Compound & Space group & Method & Formation energy [eV/atom] & experimental value \\
\hline
C12H8CuIN2 & P-1 & r²SCAN+rVV10 & 0.00 & - \\
Rb & I41/amd & r2SCAN meta-GGA & 0.06 & - \\
orthorhombic Zr$_3$GaO & Cmcm & r2SCAN meta-GGA & -1.50 & - \\
rhombohedral Ca$_2$Ni$_3$Ir & R-3m & r2SCAN meta-GGA & -0.28 & - \\
monoclinic Cs$_2$TlInBr$_6$ & P2$_1$/c & r²SCAN+rVV10 & -1.45 & - \\
tetragonal Fe$_2$CoRhN & P4/mmm & r2SCAN meta-GGA & -0.11 & - \\
monoclinic La$_6$Bi$_3$As$_2$Te & C2/m & r²SCAN+rVV10 & -1.57 & - \\
orthorhombic Sc$_3$Co & Pnma & r2SCAN meta-GGA & -0.13 & - \\
tetragonal AgCuPdF$_6$ & P4$_2$nm & r2SCAN meta-GGA & -1.52 & - \\
triclinic Na$_2$SiO$_2$(OH)$_2$·4H$_2$O & P-1 & r²SCAN+rVV10 & -1.51 & formation enthalpy -3021 kJ/mol for Na2SiO3(H2O)5 (298 K) \\
Tl3BiSc2Se6 & C2/m & r²SCAN+rVV10 & -1.13 & - \\
CsEuBi & P4/nmm & r²SCAN+rVV10 & -0.86 & - \\